## Sn3Pt2RhLa3 in P-62m, hexagonal
r²SCAN+SOC results
electronic DOS in a window of about ±0.2 eV centered on the Fermi energy: 0.328 states/eV per atom